{"compound": "Y3Pd3Al", "space_group": "Cmcm", "method": "r2SCAN", "reflectance at 450 nm [%]": 40, "reflectance at 550 nm [%]": 59, "reflectance at 633 nm [%]": 64, "reflectance at 650 nm [%]": 65}
{"compound": "Ba2PdAg3Sb4", "space_group": "P-4m2", "method": "r²SCAN+rVV10", "avg. Bader charge (Ba) [e]": 1.31, "avg. Bader charge (Pd) [e]": -0.51, "avg. Bader charge (Ag) [e]": -0.27, "avg. Bader charge (Sb) [e]": -0.32}
{"compound": "Fr6Po2O", "space_group": "P-3m1", "method": "r²SCAN+rVV10", "electric field gradient (EFG) Vzz at francium nuclei [×10²¹ V/m²]": 24.7, "ηQ(Fr)": 0.95, "electric field gradient (EFG) Vzz at polonium nuclei [×10²¹ V/m²]": -0.90, "ηQ(Po)": 0.00, "electric field gradient (EFG) Vzz at oxygen nuclei [×10²¹ V/m²]": 1.24, "ηQ(O)": 0.00}
{"compound": "MnPbKBr6", "space_group": "P-31c", "method": "r²SCAN+U+rVV10", "local magnetic moment on Pb [Bohr magnetons]": -0.16, "local magnetic moment on Mn [Bohr magnetons]": 4.55, "local magnetic moment on Br [Bohr magnetons]": -0.08}
{"compound": "Ca2(O2)F2", "space_group": "C2/m", "method": "r2SCAN", "volume [Å³/atom]": 13}
{"compound": "FeMg30CaO32", "space_group": "P4/mmm", "method": "r²SCAN+U", "ab-plane effective electron mass [mₑ]": 2.7, "electron effective mass along c [mₑ]": 1.9}
{"compound": "USr2S4", "space_group": "Pbam", "method": "r²SCAN+rVV10 shifted to the HSE06 gap", "RI (long-wavelength limit)": 2.20, "clamped-ion dielectric permittivity ε(∞)": 4.82, "n(589 nm)": 2.29, "birefringence Δn at long wavelengths": 0.089, "refractive-index anisotropy at 589 nm": 0.141, "direct absorption onset at α = 1 μm⁻¹ [eV]": 2.71}
{"compound": "Pd3IrLa2Sb4", "space_group": "P-4m2", "method": "r2SCAN", "ħω_p [eV]": 3.46, "RMS Fermi velocity [×10⁵ m/s]": 4.82, "bulk resistivity × electron mean free path [×10⁻¹⁶ Ω m²]": 21.5, "smallest intraband plasma frequency [eV]": 2.72, "maximum Drude plasma frequency [eV]": 3.78, "ρλ along the most favorable axis [×10⁻¹⁶ Ω m²]": 17.9}